MgRu2O6 [P-31m]
functional: r2SCAN meta-GGA
largest phonon frequency in the Brillouin zone: 681 cm-1
highest zone-center longitudinal optical phonon frequency: 658 cm-1
phonon band center: 377 cm-1
Θ_D from the first moment of the phonon DOS: 724 K
maximum phonon gap width Δω_max: 24 cm-1
zero-point energy (ZPE): 70.2 meV per atom

MnUO4 [Imma]
functional: r2SCAN+U
mass-specific isochoric heat capacity at 298 K: 0.341 J/(g K)

Zn3TeS2 [Cc], holes
functional: HSE06+SOC
maximum PF/τ at room temperature with a Seebeck coefficient of at least 100 μV/K in magnitude: 6.5 ×10¹⁰ W/(m K² s)

Li2IrIn [F-43m]
functional: PBEsol+SOC
electron–phonon coupling constant λ: 0.27
Σλ_ν/λ for the three lowest phonon branches (ν = 1–3): 62 %
T_c: 0.00 K
anisotropic superconducting transition temperature: 0.00 K
γ (with electron-phonon mass enhancement): 4.0 mJ/(K² mol of formula units)
N(E_F) for both spins: 0.33 per eV per atom

Ca2SnS4 [Pnma], at 300 K
functional: r2SCAN+rVV10
third-order anharmonic force in classically sampled thermal configurations as a percent of the harmonic force: 20
percentage contribution of four-phonon processes to the scattering of heat-carrying phonons: 8
Wigner coherence term as a percentage of total κ_L: 7

Rb4CaBr6 [R-3c]
functional: r2SCAN+rVV10 and r2SCAN
Raman shift of the strongest line: 132 cm-1
strongest Raman peak area as % of total spectral area: 44
scattering efficiency per unit path length and solid angle of the strongest Raman peak: 19 ×10⁻⁹ per cm per sr
total Raman scattering efficiency: 44 ×10⁻⁹ per cm per sr
average electronic dielectric constant: 2.65

KZn4Sb3O12 [R3], at 600 K
functional: r2SCAN meta-GGA
50% quantile of the κ_L-weighted phonon frequency distribution for a 100 nm grain size: 56 cm-1
90% quantile of the κ_L-weighted phonon frequency distribution for a 100 nm grain size: 167 cm-1

ordered Mg0.2Cd0.8Se [I-4], at 300 K
functional: r2SCAN+rVV10
intragrain lattice thermal conductivity along a for a grain size of 100 nm: 1.8 W/(m K)
κ_L ∥ b (within one 100 nm grain): 1.8 W/(m K)
intragrain lattice thermal conductivity along c for a grain size of 100 nm: 1.7 W/(m K)

perovskite LaWN3
functional: r2SCAN meta-GGA
vibrational Helmholtz energy A_vib at 50 K: 65 meV per atom
vibrational Helmholtz energy A_vib at 100 K: 63 meV per atom
vibrational Helmholtz energy A_vib at 200 K: 52 meV per atom
vibrational Helmholtz energy A_vib at 298 K: 33 meV per atom
vibrational Helmholtz energy A_vib at 600 K: -62 meV per atom
vibrational Helmholtz energy A_vib at 1000 K: -242 meV per atom

Li2CaHfF8 [I-4]
functional: r2SCAN meta-GGA
remark: signs depend on the cell's orientation
clamped-ion electro-optic coefficient r51: 0.13 pm/V
clamped-ion electro-optic coefficient r13: 0.13 pm/V
clamped-ion electro-optic coefficient r63: 0.05 pm/V
clamped-ion electro-optic coefficient r41: 0.05 pm/V

RhBr3 [C2/m], at 300 K
functional: r2SCAN+rVV10
v_median of heat carriers along the axis of smallest κ: 1.1 km/s
median τ of heat-carrying phonons along the direction of lowest κ: 37 ps

BaPt2O6 [P-31m]
functional: r2SCAN meta-GGA
total magnetic moment per atom: 0.00 μ_B/atom

ScAlV2O6 [P1]
functional: r2SCAN+U
average frequency weighted by the Sc partial VDOS: 286 cm-1
average frequency weighted by the Al partial VDOS: 388 cm-1
average frequency weighted by the V partial VDOS: 295 cm-1
average frequency weighted by the O partial VDOS: 461 cm-1

BaAgScSe3 [P2_1/m], at 300 K
functional: r2SCAN+rVV10
a-axis phonon thermal conductivity κ_ph: 1.1 W/(m K)
LTC along the b-axis: 1.9 W/(m K)
c-axis lattice thermal conductivity: 1.2 W/(m K)

Ba5P2O2 [Ima2], p-type carriers
functional: HSE06+SOC
Seebeck coefficient (1e+18 cm⁻³ doping, 300 K): 640 uV/K
Seebeck coefficient (1e+19 cm⁻³ doping, 300 K): 441 uV/K
Seebeck coefficient (1e+20 cm⁻³ doping, 300 K): 244 uV/K
Seebeck coefficient (1e+21 cm⁻³ doping, 300 K): 61 uV/K

Zn2SnGeP4 [I-4], electrons
functional: HSE06+SOC
Seebeck coefficient (1e+18 cm⁻³ doping, 600 K): -601 uV/K
Seebeck coefficient (1e+19 cm⁻³ doping, 600 K): -407 uV/K
Seebeck coefficient (1e+20 cm⁻³ doping, 600 K): -236 uV/K
Seebeck coefficient (1e+21 cm⁻³ doping, 600 K): -111 uV/K

phase III Na2SO4, CB electrons
functional: r2SCAN+SOC
max. power factor/τ (T = 300 K): 3.0 ×10¹⁰ W/(m K² s)
max. power factor/τ (T = 600 K): 8.5 ×10¹⁰ W/(m K² s)
max. power factor/τ (T = 900 K): 15 ×10¹⁰ W/(m K² s)

BaSnSi2O6 [Cmcm], p-type carriers
functional: r2SCAN+SOC
remark: The holes are so heavy that they may hop rather than move in bands, which the calculation assumes
Seebeck coefficient (1e+18 cm⁻³ doping, 900 K): 830 uV/K
Seebeck coefficient (1e+19 cm⁻³ doping, 900 K): 632 uV/K
Seebeck coefficient (1e+20 cm⁻³ doping, 900 K): 433 uV/K
Seebeck coefficient (1e+21 cm⁻³ doping, 900 K): 231 uV/K

Ca2Pd2In [C2/c]
functional: r2SCAN meta-GGA
ρ(300 K): 20.0 μΩ cm

SrV2O6 [Pnma], electrons
functional: HSE06+SOC
remark: The electrons are so heavy that they may hop rather than move in bands, which the calculation assumes
Seebeck coefficient (1e+18 cm⁻³ doping, 900 K): -888 uV/K
Seebeck coefficient (1e+19 cm⁻³ doping, 900 K): -690 uV/K
Seebeck coefficient (1e+20 cm⁻³ doping, 900 K): -492 uV/K
Seebeck coefficient (1e+21 cm⁻³ doping, 900 K): -290 uV/K

Sr4FePtO8 [Cmmm]
functional: r2SCAN+U
average volume per atom: 13.7 Å^3/atom

Na2ZnP2O7 [P42/mnm]
functional: r2SCAN meta-GGA
percent a-axis strain at 1% volumetric strain: 0.27
Δc/c (%) per 1% ΔV/V: 0.47

Sr2Sb [I4/mmm]
functional: r2SCAN+SOC
remark: The undoped crystal's own electrons and holes change the coefficient by 10 μV/K or more up to 10²⁰ per cm³ at 300 K, up to 10²¹ at 600 K and up to 10²¹ at 900 K, and the second set's often at heavier doping and lower temperature too. Those values, of which some even have their sign reversed, hang on the overlap, and on giving electrons and holes the same relaxation time. r2SCAN can close a real gap. HSE06 gives these bands no gap
300 K conductivity-to-relaxation-time ratio (undoped): 23 ×10¹⁸ per Ω m s
600 K conductivity-to-relaxation-time ratio (undoped): 29 ×10¹⁸ per Ω m s
900 K conductivity-to-relaxation-time ratio (undoped): 32 ×10¹⁸ per Ω m s

Ba3WO6 [Fm-3m], CB electrons
functional: HSE06+SOC
max. power factor/τ (T = 300 K): 13 ×10¹⁰ W/(m K² s)
max. power factor/τ (T = 600 K): 36 ×10¹⁰ W/(m K² s)
max. power factor/τ (T = 900 K): 60 ×10¹⁰ W/(m K² s)